{"formula": "Sr₂CrRuO₆", "sg": "R3̄", "case": "transition: Curie", "xc": "PBE force theorem, Monte Carlo", "Curie temperature by the force theorem [K]": 618}